Computed values

dried amorphous SiO2, with strained, exposed Si and 1.4 free OH per nm², C atom (in C4H12NSi; bonded to 3 H and C; one of 2 alike) of reacted SiH2(NEt2)2 (split into C4H12NSi (on O) and C4H10N (on Si)), coverage 0.69 per nm² by r2SCAN+rVV10 (remark: one small patch, and a learned potential made the glass; the surface is metastable, as it has a lower form; other products may be lower) => internuclear distance of the carbon-hydrogen bond 1.09 Å, r(C-C) 1.52 Å, height relative to the topmost heavy atom of the surface before adsorption 1.9 Å
clean Ru(0001), C atom (bonded to 3 H, and to 3 Ru of the surface) of intact adsorbed CH3, coverage 0.99 per nm² by r2SCAN+rVV10 => internuclear distance of the carbon-hydrogen bond 1.12 Å, closest C–Ru contact distance to the surface 2.28 Å, d_max(C–Ru_surf) 2.29 Å, height relative to the topmost heavy atom of the surface before adsorption 1.7 Å
pristine α-Al2O3(0001), C atom (bonded to H and 2 C, and to Al of the surface; one of 2 alike) of intact adsorbed MgCp2, coverage 0.73 per nm² by r2SCAN+rVV10 (remark: partly dissociated, with a bond stretched by over 18%) => internuclear distance of the carbon-hydrogen bond 1.09 Å, d_min(C–C) 1.43 Å, longest C–C bond 1.45 Å, C–Al(surf) bond length 2.11 Å, height relative to the topmost heavy atom of the surface before adsorption 2.6 Å
bare TiN(100), C atom (bonded to H and 2 C, and to Ti of the surface) of intact adsorbed (benzene)(1,3-cyclohexadiene)ruthenium, coverage 0.86 per nm² by r2SCAN+rVV10 (remark: partly dissociated, with a bond stretched by over 18%) => internuclear distance of the carbon-hydrogen bond 1.09 Å, d_min(C–C) 1.37 Å, longest C–C bond 1.44 Å, C–Ti(surf) bond length 2.56 Å, height relative to the topmost heavy atom of the surface before adsorption 2.4 Å
β-Si3N4 (0001) surface without adsorbates, C atom (bonded to H and 2 C) of intact adsorbed aniline, coverage 0.67 per nm² by r2SCAN+rVV10 (remark: the surface is metastable, as it has a lower form) => internuclear distance of the carbon-hydrogen bond 1.08 Å, d_min(C–C) 1.34 Å, longest C–C bond 1.47 Å, height relative to the topmost heavy atom of the surface before adsorption 1.7 Å
clean Si(100)-p(2×2) surface with asymmetric dimers, C atom (in CH3; bonded to 3 H, and to Si of the surface) of reacted ZnMe2 (split into CH3Zn (on Si) and CH3 (on Si)), coverage 0.85 per nm² by r2SCAN+rVV10 (remark: other products may be lower) => internuclear distance of the carbon-hydrogen bond 1.09 Å, C–Si(surf) bond length 1.89 Å, height relative to the topmost heavy atom of the surface before adsorption 1.5 Å
clean Rh(111), C atom (in C4H4S; bonded to H and 2 C, and to Rh of the surface; one of 2 alike) of reacted thiophene (rearranged), coverage 1.01 per nm² by r2SCAN+rVV10 (remark: other products may be lower) => internuclear distance of the carbon-hydrogen bond 1.09 Å, d_min(C–C) 1.42 Å, longest C–C bond 1.46 Å, C–Rh(surf) bond length 2.14 Å, height relative to the topmost heavy atom of the surface before adsorption 2.1 Å
gaseous thiophene, C atom (bonded to H, C and S; one of 2 alike), isolated molecule by r2SCAN+rVV10 => internuclear distance of the carbon-hydrogen bond 1.08 Å, r(C-C) 1.37 Å, internuclear distance of the carbon-sulfur bond 1.71 Å
4H-SiC(0001), with one OH on each top Si atom, C atom (in C8H26N4Zr; bonded to 3 H and N; one of 8 alike) of reacted Zr(NMe2)4 (turned into C8H26N4Zr (with H2 from the slab, on O)), coverage 1.02 per nm² by r2SCAN+rVV10 (remark: an idealized termination; other products may be lower) => internuclear distance of the carbon-hydrogen bond 1.09 Å, internuclear distance of the carbon-nitrogen bond 1.47 Å, height relative to the topmost heavy atom of the surface before adsorption 2.5 Å
fluorinated m-HfO2(-111) at a coverage of 18.3 F atoms nm⁻², C atom (bonded to 3 H and C; one of 2 alike) of intact adsorbed acetylacetone (enol), coverage 0.76 per nm² by r2SCAN+rVV10 (remark: the surface is metastable, as it has a lower form; a bond of the surface opens) => internuclear distance of the carbon-hydrogen bond 1.09 Å, r(C-C) 1.49 Å, height relative to the topmost heavy atom of the surface before adsorption 2.4 Å
clean Mo(110), C atom (bonded to H, 2 C and Zr; one of 5 alike) of intact adsorbed ZrCp(NMe2)3, coverage 0.89 per nm² by r2SCAN+rVV10 => internuclear distance of the carbon-hydrogen bond 1.08 Å, d_min(C–C) 1.41 Å, longest C–C bond 1.42 Å, internuclear distance of the carbon-zirconium bond 2.64 Å, height relative to the topmost heavy atom of the surface before adsorption 5.3 Å
hydrogen-passivated Si0.5Ge0.5(100)-2×1 surface (one H on each dimer atom), C atom (in CH3In; bonded to 3 H and In) of reacted InMe3 (split into CH3In (on Ge) and 2 × CH3 (on Si)), coverage 0.82 per nm² by r2SCAN+rVV10 (remark: one random arrangement of the alloy; other products may be lower) => internuclear distance of the carbon-hydrogen bond 1.09 Å, internuclear distance of the carbon-indium bond 2.18 Å, height relative to the topmost heavy atom of the surface before adsorption 3.7 Å
pristine surface of amorphous InGaZnO4, C atom (bonded to 3 H and Si; one of 3 alike) of intact adsorbed SiMe3Cl, coverage 0.86 per nm² by r2SCAN+rVV10 (remark: one small patch, and a learned potential made the glass; at best metastable, as a reacted form is lower) => internuclear distance of the carbon-hydrogen bond 1.09 Å, internuclear distance of the carbon-silicon bond 1.85 Å, height relative to the topmost heavy atom of the surface before adsorption 1.3 Å
bare RuAl(110), C atom (bonded to 3 H and N) of intact adsorbed MeNH2, coverage 1.00 per nm² by r2SCAN+rVV10 => internuclear distance of the carbon-hydrogen bond 1.09 Å, internuclear distance of the carbon-nitrogen bond 1.48 Å, height relative to the topmost heavy atom of the surface before adsorption 3.2 Å
p(2×2)-O/Ir(111) (0.25 ML, fcc hollow), C atom (bonded to 2 H and 2 C; 2.5 Å above the adsorbate-free surface's top heavy atom) of intact adsorbed Ru(EtCp)2, coverage 0.98 per nm² by r2SCAN+rVV10 (remark: partly dissociated, with a bond stretched by over 18%) => internuclear distance of the carbon-hydrogen bond 1.09 Å, d_min(C–C) 1.49 Å, longest C–C bond 1.53 Å